Simulation summary

crystal	symmetry	system	method	lowest zone-centre optic mode frequency (negative when imaginary) [cm-1]
cubic SrPdF6	Fm-3m	under biaxial strain of +3% in the (001) plane, other dimensions fixed	HSEsol	41.19
CsCl-type RhIn	Pm-3m	-0.8% (110) biaxial strain	DFT-PBEsol	174.2